First-principles data

Q: What does LAK on r2SCAN geometries give for a Ga atom (bonded to 4 O; 3.69 Å from the defect) at an O vacancy holding one H (charge +1; as H on metal; the missing O was bonded to 2 Ga and 1 Zn; nearest metals Ga at 1.7 Å, Zn at 3.0 Å, Ga at 3.0 Å, Ga at 3.2 Å and Ga at 3.5 Å) in gallium zinc oxide (amorphous, 2 Ga per 1 Zn) (remark: such values missed their lab check; a learned potential made the glass; includes a lasting rearrangement of the glass)?
A: The quadrupole interaction constant C_Q of the ⁷¹Ga nucleus is -15.0 MHz.

Q: What does r2SCAN give for a Ga atom (bonded to 4 O; 3.37 Å from the defect) at an O vacancy (charge +2; the missing O was bonded to 3 Ga; nearest metals Ga at 1.9 Å, Ga at 2.6 Å, Ga at 2.8 Å, Ga at 3.0 Å and Ga at 3.0 Å) in gallium zinc oxide (amorphous, 5 Ga per 1 Zn) (remark: such values missed their lab check; a learned potential made the glass; includes a lasting rearrangement of the glass)?
A: The quadrupole interaction constant C_Q of the ⁷¹Ga nucleus is -14.3 MHz and the quadrupolar asymmetry parameter ηQ is 0.68.

Q: What does r2SCAN give for a Ga atom (bonded to 4 O; 3.73 Å from the defect) at an O vacancy holding one H (charge +1; as H on metal; the missing O was bonded to 1 In and 2 Ga; nearest metals Ga at 1.6 Å, In at 2.5 Å, Ga at 2.8 Å, Ga at 2.8 Å and In at 3.2 Å) in amorphous In-Ga-Zn oxide (In:Ga:Zn = 2:3:1) (remark: such values missed their lab check; a learned potential made the glass; includes a lasting rearrangement of the glass)?
A: The quadrupole interaction constant C_Q of the ⁷¹Ga nucleus is -7.7 MHz and the quadrupolar asymmetry parameter ηQ is 0.87.

Q: What does r2SCAN with semicore states give for a Ga atom (bonded to 5 O at 1.90 to 1.99 Å) in gallium zinc oxide (amorphous, 1 Ga per 1 Zn) (defect-free, quenched sample 4) (remark: such values missed their lab check; a learned potential made the glass)?
A: The quadrupole interaction constant C_Q of the ⁷¹Ga nucleus is 17.1 MHz.

Task: estimate the HSE06 on r2SCAN geometries result for a Ga atom (bonded to 4 O; 3.87 Å from the defect) at an O vacancy (charge 0; the missing O was bonded to 1 In and 2 Ga; nearest metals Ga at 1.4 Å, In at 1.7 Å, Ga at 2.6 Å, Ga at 3.5 Å and Ga at 3.5 Å) in amorphous In-Ga oxide (In:Ga = 1:5) (remark: such values missed their lab check; a learned potential made the glass; includes a lasting rearrangement of the glass).
Answer: quadrupole interaction constant C_Q of the ⁷¹Ga nucleus -15.2 MHz

Q: What does r2SCAN with semicore states give for a Ga atom (bonded to 4 O at 1.78 to 1.84 Å) in indium gallium oxide (amorphous, 1 In per 2 Ga) (defect-free, quenched sample 7) (remark: such values missed their lab check; a learned potential made the glass)?
A: The quadrupole interaction constant C_Q of the ⁷¹Ga nucleus is 10.5 MHz.

Q: What does LAK on r2SCAN geometries give for a Ga atom (bonded to 5 O; 3.22 Å from the defect) at interstitial H (charge -1; as H on metal; nearest metals Ga at 1.5 Å, Ga at 2.2 Å, Ga at 2.7 Å, Ga at 2.8 Å and Ga at 2.9 Å) in non-crystalline Ga₂O₃ (remark: such values missed their lab check; a learned potential made the glass; usually not the lowest form at this charge)?
A: The quadrupole interaction constant C_Q of the ⁷¹Ga nucleus is -13.2 MHz.

Q: What does HSE06 on r2SCAN geometries give for a Ga atom (bonded to 5 O; 3.03 Å from the defect) at an O vacancy holding two H (charge +2; as one H on metal and a hydroxyl; the missing O was bonded to 2 Ga and 1 Zn; nearest metals Ga at 1.8 Å, Ga at 1.9 Å, Zn at 2.6 Å, Ga at 2.9 Å and Ga at 3.7 Å) in In-Ga-Zn oxide (amorphous, 1:4:1 metal atomic ratio) (remark: such values missed their lab check; a learned potential made the glass)?
A: The quadrupole interaction constant C_Q of the ⁷¹Ga nucleus is -8.0 MHz.

Task: estimate the r2SCAN result for a Ga atom (bonded to 5 O; 3.52 Å from the defect) at an O vacancy (charge +2; the missing O was bonded to 3 In and 1 Ga; nearest metals In at 2.3 Å, Ga at 2.4 Å, In at 2.5 Å, In at 3.2 Å and Ga at 3.5 Å) in indium gallium oxide (amorphous, 2 In per 1 Ga) (remark: such values missed their lab check; a learned potential made the glass).
Answer: quadrupole interaction constant C_Q of the ⁷¹Ga nucleus 14.6 MHz and quadrupolar asymmetry parameter ηQ 0.56